{"compound": "Na2UPuN4", "space_group": "P2/m, No. 10", "method": "r²SCAN", "Bader partial charge averaged over Na sites [e]": 0.84, "Bader partial charge averaged over U sites [e]": 2.45, "Bader partial charge averaged over Pu sites [e]": 2.02, "Bader partial charge averaged over N sites [e]": -1.54}
{"compound": "Sb2Se", "space_group": "P1, No. 1", "system": "Mössbauer hyperfine parameters of 121Sb", "method": "r²SCAN+rVV10", "⟨δ⟩ relative to InSb [mm/s]": -3.20}
{"compound": "C12H12F3NO3S", "space_group": "P1, No. 1", "method": "r²SCAN+rVV10", "Bader partial charge averaged over C sites [e]": 0.28, "Bader partial charge averaged over H sites [e]": 0.07, "Bader partial charge averaged over O sites [e]": -1.32, "Bader partial charge averaged over N sites [e]": -1.37, "Bader partial charge averaged over S sites [e]": 3.12, "Bader partial charge averaged over F sites [e]": -0.68}
{"compound": "Ti3BiH", "space_group": "Pm-3m, No. 221", "method": "r²SCAN", "imaginary part of the dielectric constant due to interband transitions at 0.5 eV": 67, "imaginary part of the dielectric constant due to interband transitions at 0.75 eV": 41, "imaginary part of the dielectric constant due to interband transitions at 1 eV": 32, "imaginary part of the dielectric constant due to interband transitions at 1.25 eV": 32, "imaginary part of the dielectric constant due to interband transitions at 1.5 eV": 26, "imaginary part of the dielectric constant due to interband transitions at 2 eV": 20}
{"compound": "WFeP8", "space_group": "P-31c, No. 163", "method": "r²SCAN", "elastic tensor component C11 [GPa]": 328, "elastic tensor component C12 [GPa]": 68.8, "elastic tensor component C13 [GPa]": 70.5, "elastic tensor component C33 [GPa]": 368, "elastic tensor component C44 [GPa]": 135, "elastic tensor component C15 [GPa]": 11.6}
{"compound": "NbPdPt2", "space_group": "Pmmn, No. 59", "method": "r²SCAN", "elastic tensor component C11 [GPa]": 412, "elastic tensor component C12 [GPa]": 159, "elastic tensor component C13 [GPa]": 185, "elastic tensor component C22 [GPa]": 436, "elastic tensor component C23 [GPa]": 172, "elastic tensor component C33 [GPa]": 411}
{"compound": "ScHfZrCu", "space_group": "P4mm", "method": "r²SCAN", "Re(ε) at 633 nm": -2.9, "imaginary part of the dielectric constant at a wavelength of 633 nm": 16}
{"compound": "LaNI", "space_group": "C2/m, No. 12", "method": "r²SCAN + SOC", "r2SCAN-calculated gap including spin-orbit effects [eV]": 0.83}
{"compound": "CoNi4Pd3", "space_group": "I4/mmm, No. 139", "method": "r²SCAN", "unscreened plasma energy of the conduction electrons [eV]": 5.67, "lowest principal unscreened plasma frequency [eV]": 5.38, "−ε1/ε2 at 633 nm": 0.89, "solar absorptance αs (opaque) [%]": 25, "T_lum (film thickness 10 nm) [%]": 22, "width of the hyperbolic frequency range [eV]": 0.00}
{"compound": "NiPuCl6", "space_group": "C2/m, No. 12", "method": "r²SCAN+U+rVV10", "a-axis electron effective mass [m_0]": 9.4}
{"compound": "YMg11Cu", "space_group": "C2/m, No. 12", "method": "r²SCAN", "Y-site Vzz [×10²¹ V/m²]": -0.78, "ηQ(Y)": 0.76, "Cu-site Vzz [×10²¹ V/m²]": -1.00, "ηQ(Cu)": 0.20, "Cu NQCC (absolute value) [MHz]": 5.34, "highest zero-field quadrupole resonance frequency of the Cu nuclei [MHz]": 2.69}
{"compound": "Ti3SnO", "space_group": "Pm-3m, No. 221", "method": "r²SCAN", "first-neighbor distance r(Ti–O) [Å]": 2.10, "first-neighbor distance r(Ti–Sn) [Å]": 2.97}